DFT results

r2SCAN predicts that ZnMn4S5 (space group Imm2) has an atomic volume of 21.0 Å^3/atom.